First-principles data

Task: estimate the DFT (r2SCAN) result for Mo₃Nb₃Pt₂ (space group R32, No. 155).
Answer: cell volume per atom 16.4 A^3/atom

Task: estimate the DFT (LDA) result for MgGeN₂ (magnesium germanium nitride) (space group I4̄2d, No. 122) (-3.6% biaxial strain in the (110) plane).
Answer: total energy per atom referenced to zero strain 27.38 meV per atom and mean in-plane stress σ_∥ (positive = tensile) -10.27 GPa

Q: What does PET-OMat-S (machine-learned potential) give for InAlPSb (space group Pmm2) (remark: without LO-TO splitting)?
A: The top zone-centre optical mode is 366 cm^-1.

Q: What does LDA+SOC give for Mg₃Se₂Te (space group I4̄m2, No. 119)?
A: The hole effective mass m_h* harmonically averaged over directions is 0.433 m_e.

Task: estimate the DFT (r2SCAN) result for ordered Zn₀.₅Cd₀.₅SnO₃ (space group R3, No. 146).
Answer: average high-frequency dielectric constant 4.450 and orientationally averaged refractive index in the long-wavelength limit 2.110

Q: What does hybrid DFT (HSE06) give for ordered In₀.₅Al₀.₅P₀.₅As₀.₅ (space group Pmm2, No. 25)?
A: The distance from As to its farthest first-shell neighbor is 2.607 Å.

Task: estimate the EAM (force field) result for Zr2PdPt3Al2 (space group P3m1) (remark: doubtful: it relaxed to a cell whose proportions differ from the given one's by over 8%).
Answer: C11 135.2 GPa, C12 137.4 GPa, C13 102.6 GPa, C33 204.2 GPa and C44 15.38 GPa

Q: What does DFT (LDA) give for Al₃Bi₂SbO₆ (space group C2/m, No. 12)?
A: The formation energy is -2.26 eV per atom.